amorphous In-Zn mixed oxide with a molar In-to-Zn ratio of 1:3, Zn atom (with a share of the trapped electrons; neighbours O at 1.94 and 2.10 Å; nearest metal Zn at 2.40 Å; 4.4 Å from the defect) at an O vacancy holding one H (charge -1; as H on metal; the missing O was bonded to 2 In and 2 Zn; nearest metals Zn at 1.8 Å, In at 2.0 Å, In at 2.3 Å, Zn at 2.4 Å and Zn at 3.3 Å) / r²SCAN (remark: a learned potential made the glass; it may ionize in a larger cell; metals trap two of the electrons, and in HSE06 such forms are almost never as stable as charge +1) / Δn_s in the atomic sphere relative to the same atom without the defect 0.14
α-cristobalite SiO2(101) slab with single (Q3) silanols at a coverage of 4.9 nm⁻², C atom (in C3H7Cl2Si; bonded to 2 H and 2 C) of the adsorbed product of the step O-H* + Si(nPr)Cl3 → O-Si(nPr)Cl2* + HCl, coverage 0.61 per nm² / r2SCAN+rVV10 (remark: the product may have lower forms) / shortest C–H bond 1.09 Å / C-H bond length (max) 1.10 Å / shortest C–C bond length 1.52 Å / C-C bond length (max) 1.54 Å / z − z(top heavy atom of the adsorbate-free surface) 1.3 Å
ZrAl [Cmcm], Zr vacancy / RPBE (remark: the same calculation in r2SCAN missed its lab check on diffusion in compounds; its lowest form is Al vacancy plus Al on Zr's site) / migration energy along a 1.55 eV / activation energy for diffusion along a (formation + migration), stoichiometric crystal at 300 °C 4.19 eV / migration barrier along the a axis relative to the lowest metastable state on the path 1.42 eV / migration energy E_m (∥ b) 2.11 eV / activation energy Q for diffusion ∥ b, defect formation energy plus migration barrier, stoichiometric compound at 300 °C 4.75 eV / b-direction migration barrier E_m (reference: lowest metastable intermediate on the path) 1.98 eV
gas-phase reaction Pt(MeCp)Me3 + HF → PtMe3F + MeCpH / PBE0-D3(BJ) / magnitude of the imaginary vibrational frequency at the first-order saddle point 812 cm⁻¹ / F···H separation in the TS structure for the bond undergoing scission 1.229 Å / Pt···C separation in the TS structure for the bond undergoing scission 3.144 Å / transition-state C-H bond length (bond being formed) 1.313 Å / transition-state Pt-F bond length (bond being formed) 2.144 Å
amorphous HfO2 with 6.7 OH per nm², reaction C4H12NSi* + H2 → C4H13NSi + H* at a full inhibitor layer of bis(dimethylamino)dimethylsilane (bound by SiMe2(NMe2)2 + H* → SiC4H12N* + C2H7N; 1.7 per nm²), 1.19 nm² cell, gas at 10 Pa / transition-state theory on ωB97M-V//r2SCAN+rVV10 (remark: r2SCAN+rVV10 missed its lab check on layers' densities and losses; from a constrained structure, not a true saddle; one patch of a glass that a learned potential made; with estimated vibrations) / log10 of the net turnover frequency in s⁻¹ at 150 °C, neglecting competing reactions -31.4 / log10 of the net turnover frequency in s⁻¹ at 250 °C, neglecting competing reactions -25.1 / log10 of the net turnover frequency in s⁻¹ at 350 °C, neglecting competing reactions -20.7 / log10 of the net turnover frequency in s⁻¹ at 450 °C, neglecting competing reactions -17.6
[Ni(C2H4N4)(OH)(H2O)4]⁺ dissolved in water, octahedral, triplet, ligand bound by 1 ring N, protonated at ring N; ligand, in any protonation state: 3-amino-1,2,4-triazole / B3LYP-D4/C-PCM with no outer waters / bond distance d(O–H) for the H with the most positive atomic charge 0.971 Å / ZPVE 495.2 kJ mol⁻¹ / nickel coordination number (CN) 6
RuAl [Pm-3m], Sn on Al's site, rich limits set by the pure elements or spontaneous vacancies, ignoring other compounds / optB86b-vdW on r2SCAN geometries (remark: not checked against measurements) / heat of solution of bulk tin at the Ru-rich limit 0.02 eV / heat of solution of bulk tin at the Al-rich limit 1.27 eV
hexagonal Laves phase ZrOs2, r2SCAN structure / r2SCAN + SOC + Boltzmann transport with a constant mean free path (remark: not checked against measurements) / transverse orbital magnetoresistance Δρ/ρ at Bλ = 100 T nm (averaged over three axes) 2.1 % / transverse orbital magnetoresistance Δρ/ρ at Bλ = 1000 T nm (averaged over three axes) 60 % / longitudinal orbital magnetoresistance Δρ/ρ at Bℓ = 100 T nm, averaged over three axes 0.94 % / longitudinal orbital magnetoresistance Δρ/ρ at Bℓ = 1000 T nm, averaged over three axes 23 %
one Cr atom on free-standing pristine monolayer 1H-TaS2 / rev-vdW-DF2 (remark: the same calculation in r2SCAN+rVV10 missed its lab check) / E_sheet + E_free atom − E_sheet+atom at the most stable site 3.63 eV / transition-state energy for penetration relative to the free atom -0.64 eV / energy at the most stable site relative to bulk Cr 0.70 eV / relative energy of the pass-through transition state (zero: Cr atom in its bulk) 3.69 eV
PdBe12 [I4/mmm], r2SCAN structure / PBEsol + Boltzmann transport with a constant mean free path (remark: not checked against measurements) / transverse orbital magnetoresistance Δρ/ρ at Bλ = 100 T nm (averaged over three axes) 1.4 % / transverse orbital magnetoresistance Δρ/ρ at Bλ = 1000 T nm (averaged over three axes) 44 % / longitudinal orbital magnetoresistance Δρ/ρ at Bℓ = 100 T nm, averaged over three axes 0.36 % / longitudinal orbital magnetoresistance Δρ/ρ at Bℓ = 1000 T nm, averaged over three axes 8.6 %
Cr23C6-type Co23B6 / RPBE//rev-vdW-DF2 (remark: not checked against measurements; a lower electronic state may exist) / free energy of formation at 200 °C from harmonic phonons -0.146 eV per atom / free energy of formation at 300 °C from harmonic phonons -0.147 eV per atom / free energy of formation at 400 °C from harmonic phonons -0.148 eV per atom
H-Si(110) surface with each top Si atom singly terminated, etch step (*Si)(*SiH)2SiBr + HF(g) → (*Si)(*SiH)SiBrF + *SiH2 (HF breaking the Si-Si chain bond), 1.25 nm² cell / r2SCAN+rVV10 / zero-point energy correction to the barrier relative to the adsorbed reactant -0.12 eV / ZPE correction to E_TS (referenced to the separated reactants) -0.07 eV / zero-point contribution to the adsorption energy of the reactant 0.05 eV / zero-point vibrational energy (ZPVE) contribution to the reaction energy from isolated reactants to product 0.03 eV
amorphous InGaZnO4 (cooled at 3 K/ps), O atom (bonded to 3 In and 1 Ga; 3.44 Å from the defect) at an O vacancy holding one H (charge -1; as H on metal; the missing O was bonded to 2 In and 1 Zn; nearest metals In at 1.8 Å, In at 1.8 Å, Zn at 2.0 Å, Ga at 3.0 Å and Ga at 3.4 Å) / r²SCAN (remark: not checked against measurements; a learned potential made the glass; metals trap two of the electrons, and in HSE06 such forms are almost never as stable as charge +1; without the cell's charged background, about 0.2 eV higher per unit of positive charge; with the core hole its sign may differ) / initial-state O 1s core-level shift (CLS) from the mean O binding energy in the defect-free film -0.06 eV / initial-state O 1s core-level shift (CLS) from the same atom's binding energy in the pristine structure -0.19 eV
gas-phase ion-pair formation e⁻ + nHexNH2 → CH3CH2CH2CH2CH2CH2NH⁺ (rearranged) + H⁻ + e⁻, parent molecule: hexylamine / PBE0-D3(BJ)//ωB97X-D3(BJ) (remark: not checked against measurements) / 0 K thermochemical limit for the reaction 8.63 eV
In(OH)2(H2O)–PH2 + H2O (aqueous In–P cleavage, InP cluster model), 1 further explicit water, in pure water, hydrolysis / r2SCAN-D4/SMD//B3LYP-D4 (remark: this method missed its lab check; in ωB97M-V/SMD it lies below a neighboring minimum, so is no barrier from that side; includes the metal's uptake of water; the metal may hold too few waters) / G_rel(TS2) at 25 °C (In–P bond rupture, isolated reactants = 0) 45.0 kJ mol⁻¹
an O vacancy in amorphous Ga-Zn oxide (Ga:Zn = 1:1), 162-atom sample no. 6 / HISS (remark: a learned potential made the glass; not checked against measurements) / long-range E_m from the lowest-energy site in the +2 charge state 1.67 eV